Simulation summary

With r2SCAN+rVV10, we obtain for a surface Rh atom (bonded to 9 Rh, and to F of the adsorbate; 0.1 Å above the adsorbate-free surface's top heavy atom; one of 3 alike) beside intact adsorbed TiF4 on pristine rhodium (111) substrate (areal coverage of 1.01 per square nanometer) a smallest bond length d(Rh–Rh) of 2.66 Å, a d_max(Rh–Rh) of 2.73 Å and a Rh–F bond length to the adsorbate of 2.19 Å.